Simulation summary

With HSE06@PBE, we obtain for the (001) AlN surface (space group Fm-3m) (8.1 Å thick) a calculated band gap of 4.43 eV. When bulk AlN (wurtzite, P63mc) is measured, the band gap is 6.0 eV (300 K).

With r²SCAN+D3(BJ), we obtain for a sheet of SnSSe (space group P63mc) (1 layer) a mean distance to the nearest neighbour of 2.627 Å, a height between the outermost atoms of 3.042 Å and a lattice constant a of 3.739 Å.

Calculations on the (10-11) surface of heazlewoodite (Ni3S2) (12.0 Å thick) with DFT-PBEsol yield a mean distance to the nearest neighbour of 2.198 Å, a distance between the film's outermost nuclei of 10.08 Å and a shortest distance between two atoms of 2.168 Å.

Calculations on the (10-10) hcp Ru surface (7.0 Å thick) with PET-OMAD-S (machine-learned potential) yield a surface energy of 3.18 J/m².

Calculations on the (010) Ga2AlPAs2 surface (space group Cm) (7.9 Å thick) with DFT-r2SCAN yield a mean distance to the nearest neighbour of 2.369 Å, a distance between the film's outermost nuclei of 6.490 Å and a shortest distance between two atoms of 2.320 Å.

Calculations on marcasite-type OsP2 (space group Pnnm) with DFT-HSE06 yield a calculated widest gap near the Fermi level of 1.489 eV and a calculated gap between filled and empty levels of 1.489 eV. When OsP2 (Pnnm) is measured, the optical gap is 1.2 eV (ceramic, 298 K, diffuse reflectance).

With SevenNet-l3i5 (machine-learned potential), we obtain for BaCdPF (space group P4/nmm) a volume of 23.2 Å³ per atom.

With DFT-PBEsol, we obtain for SrCH2O3Cl (space group C2/m) a density of 2.963 g/cm³, a mean distance to the nearest neighbour of 1.430 Å, a lattice constant a of 10.16 Å, a lattice constant b of 7.484 Å, a lattice constant c of 7.229 Å and a β of the conventional cell of 131.0 °.

Calculations on HfZr2N3 (space group P-3m1) with DFT-PBE yield a density of states within about 0.4 eV of the Fermi level of 0.310 states/eV per atom.

Calculations on neutral copper in an interstitial position (Cu_i) in Ca6PBiCl6 (space group P4/mmm) (28-atom supercell) with DFT-PBE yield a largest shift of a host atom of 2.368 Å.

Calculations on a slab model of the (110) surface of YSc2N3 (approximately 9 Å thick, {100} in cubic notation) with r²SCAN0 yield an ionization potential of 4.17 eV.

With DFT-PBEsol, we obtain for a zirconium-for-niobium substitution (Zr_Nb) (site 1 of 3) in TaNbP2 (space group Cm) (1 out of 9) a density of states within about 0.4 eV of the Fermi level of 0.244 states/eV per atom.

With DFT-HSE06, we obtain for MgZnSi2N4 (space group Pc) a calculated band gap of 5.03 eV.

With DFT-PBEsol, we obtain for ScGaN2 (space group R-3m) a lattice constant a of 3.109 Å and a lattice constant c of 14.77 Å.

Calculations on the (110) TiCrN2 surface (space group P4/mmm) (8.4 Å thick) with DFT-PBE yield a surface energy of 1.15 J/m².

With DFT-PBEsol, we obtain for YAl2InN4 (space group P2/m) a volume of 10.8 Å³ per atom.

Calculations on the (010) Ta2O5 surface (space group Cmmm) (19.7 Å thick) with DFT-PBE yield an ionization potential of 5.61 eV.

Calculations on a nitrogen-for-carbon substitution (N_C) (site 2 of 2) in HfC (space group P63mc) (1 out of 16) with optB88-vdW yield a calculated widest gap near the Fermi level of 0.766 eV and a calculated gap between filled and empty levels of 0.000 eV.

Calculations on a slab model of the (100) surface of TaMo (around 10 angstroms thick, outermost tantalum swapped out for tungsten) with DFT-PBE (remark: doubtful) yield a spin polarisation near the Fermi level of -12.19 % and a largest spin moment on one atom of 0.473 μB.

With DFT-r2SCAN, we obtain for a (110) film of MgO (about 8 Å thick, with Cd for the outermost Mg) a calculated smallest direct gap of 1.369 eV.

Calculations on In3GaAl2P2As4 (space group P1) with DFT-PBEsol yield a volume of 24.4 Å³ per atom.

With DFT (LDA), we obtain for an aluminum-for-germanium substitution (Al_Ge) in SnGeCSi5 (space group P1) (1 out of 4) a density of states within about 0.4 eV of the Fermi level of 0.131 states/eV per atom.

With DFT-PBE, we obtain for a neutral vacant lead site (Va_Pb) in Na2MgPb (space group P63/mmc) (32-atom supercell) (remark: doubtful: the moment doesn't fit the electron count, so bands are partly filled on this k-mesh) a net spin moment of the cell of 0.783 μB and a largest spin moment on one atom of 0.008 μB.

With DFT-r2SCAN, we obtain for L12-ordered Cu3Ag a volume of 12.9 Å³ per atom.